Computed values

| compound | symmetry | system | theory | result |
|---|---|---|---|---|
| Zr2NbVO8F2 | Cm, #8 | - | r²SCAN | calculated E_gap 3.36 eV |
| In4PAs3 | R-3m | (11-20) surface, 9.9 Å film | r²SCAN | surface formation energy 0.61 J m⁻² |